Calculated properties

* Pd₃CuO (palladium copper oxide) [#221]: WC B0 168 GPa
* HfNbCrN₃ (hafnium niobium chromium nitride) [#5]: MS-PBEl computed energy gap 0.00 eV
* PdPtSi₂ (palladium platinum silicide) [#99]: PBEsol volume 14.1 A^3/atom
* ZrTiSnS₆ (zirconium titanium tin sulfide) [#146], -1% biaxial strain in the (0001) plane: HSE06+D3 volume 21.8 A^3/atom
* GdGaO₃ (gadolinium gallium oxide) [#221], on the lattice of LaGaO3: HSE06 (remark: doubtful: the result may have an error that comes from the set-up or the analysis) optical transition energy (median) 11.75 eV
* RbAlP (rubidium aluminum phosphide) [#12]: r2SCAN B0 32 GPa
* PtTi intermetallic [#123]: HSE06 computed energy gap 0.00 eV
* TlCrF6 [R-3]: HISS maximum spin magnetic moment on a single atom 2.588 Bohr magnetons
* CaCe₂O₄ (calcium cerium oxide) [#227]: WC magnetization M 0.29 μ_B/atom
* CdGaSbSe [#160]: r2SCAN Debye temperature ΘD from the average sound velocity 229.7 K
* MoCuAl2 [P4/mmm], +2.4% biaxial strain in the (100) plane: r2SCAN lattice parameter c 3.590 Å, theoretical density 6.277 g/cm^3, average nearest-neighbor distance ⟨dNN⟩ 2.634 Å, shortest center-to-vertex distance in the Mo coordination polyhedron 2.634 Å, maximum distance from Mo to its first-shell neighbors 2.807 Å, perpendicular strain ε⊥ along the (100) normal -3.181 %
* Sb₄N₆S [#58]: SevenNet-0 (machine-learned potential) wavenumber of the lowest-lying optical phonon at the Brillouin zone centre (negative if imaginary) -68.45 cm⁻¹
* ScOs₂ intermetallic [#227]: HISS volume 16.3 A^3/atom
* HgSnSe (mercury tin selenide) [#160]: LDA (remark: doubtful: it includes the strain energy of another functional's geometry) heat of formation 0.10 eV atom⁻¹
* TaNi₅ intermetallic [#216]: EAM (force field) (remark: without LO-TO splitting) highest optical phonon frequency at Γ 463 cm⁻¹
* Sc7Pd2Te2 [Imm2]: HSE06 heat of formation -0.92 eV atom⁻¹
* Co₅Ru₄ intermetallic [#139], on the lattice of Co5Pt4: PBEsol DOS near EF (about ±0.2 eV) 1.658 states/eV per atom, electron spin polarization in an energy window around EF -10.20 %, maximum spin magnetic moment on a single atom 1.187 Bohr magnetons
* VPt₈ intermetallic [#139]: PBEsol+DMFT computed energy gap 0.00 eV
* UAl₃ intermetallic [#221], +2.25% uniaxial strain along [001]: PBEsol (remark: not the ground state) magnetization M 0.57 μ_B/atom
* Li₂Se₂SbPS₂ [#6], on the lattice of Li2Se2AsPS2: HSE06 computed energy gap 0.00 eV
* Sr₂ZrBiO₆ (strontium zirconium bismuth oxide) [#14]: MACE-MPA-0 (machine-learned potential) (remark: without LO-TO splitting) highest optical phonon frequency at Γ 657 cm⁻¹
* CuV₂O₆ (copper vanadium oxide) [#38]: PBEsol volume 14.4 A^3/atom
* HfFe2O [Cmmm], spins parallel: HLE17 maximum spin magnetic moment on a single atom 2.917 Bohr magnetons
* MgZn₃Se₄ (magnesium zinc selenide) [#115]: LDA computed energy gap 1.35 eV